DFT results

According to PBEsol on HSE06 geometries, the (Va<sub>Ga</sub> + Al<sub>Ga</sub>) complex in hexagonal GaN (charge 0, spin 3/2, about Cs symmetry, nucleus: Ga with 4 N at 1.92 to 1.96 Å, 1.92 Å from the atom with the most spin, mean of 2 alike, the lower in isotropic coupling's size of 2 such) (remark: the isotropic part lacks core polarization) has an isotropic ⁶⁹Ga hyperfine coupling a of -26.0 MHz and an axial ⁶⁹Ga hyperfine coupling b (A∥ = a + 2b) of -0.66 MHz.